SCAN run on tetragonal ZnCdAl (P4mm), uniaxial strain ∥ [110]: -2% finished: density of states within about 0.2 eV of the Fermi energy = 0.252 states/eV per atom, mean Fermi speed = 10.87 10⁵ m/s
DFT-PBEsol run on Pt2SiGe3 (Cm) finished: density of states within about 0.2 eV of the Fermi energy = 0.347 states/eV per atom
revTPSS run on cubic Ca₃Ga (Fm-3m) finished: density of states within about 0.2 eV of the Fermi energy = 0.708 states/eV per atom, mean Fermi speed = 3.879 10⁵ m/s
DFT-PBEsol run on orthorhombic TiTaNb₂Co₄ (Amm2), lattice parameters set to TiTaNb₂Ru₄ values finished: density of states within about 0.2 eV of the Fermi energy = 1.224 states/eV per atom, spin polarisation of the electronic states near the Fermi level = -11.55 %, largest single-site spin moment (m_max) = 0.576 μB